DFT results

We ran r2SCAN+rVV10 on a free-standing (0001) film of 6 cation layers cut from wurtzite (P63mc) AlN (2×2 cell, with 3 × (Cl⁻ added on the positive face and H⁺ added on the negative face) per 33 Å² cell) (remark: not checked against measurements) and found that its surface stress along the cell's 6.20 Å edge (positive if tensile) is 1.33 N/m, its surface stress perpendicular to the cell's 6.20 Å edge (positive if tensile) is 0.73 N/m and its magnitude of the shear surface stress along the cell's 6.20 Å edge is 0.01 N/m.